Calculated properties

Ni$_{8}$Sb (I4/mmm) was studied in HSE12s, where its electronic DOS in a window of about ±0.2 eV centered on the Fermi energy equals 0.360 states/eV per atom, its DOS spin polarization near E$_{F}$ equals -38.27 % and its largest atomic spin magnetic moment equals 0.901 μ_B.

Within r2SCAN, the (10-11) surface of Sc2Hf3N4 (P-3m1) (5.4 Å film) is found to have an electronic DOS in a window of about ±0.2 eV centered on the Fermi energy of 0.391 states/eV per atom.

Within HSE06, Ti$_{5}$Ru$_{6}$Sb (001) (Immm) (13.0 Å film) is found to have an electronic DOS in a window of about ±0.2 eV centered on the Fermi energy of 0.432 states/eV per atom.

MgRh$_{2}$Si (001) (Cmcm) (14.0 Å film) was studied in PBEsol, where its electronic DOS in a window of about ±0.2 eV centered on the Fermi energy equals 0.496 states/eV per atom.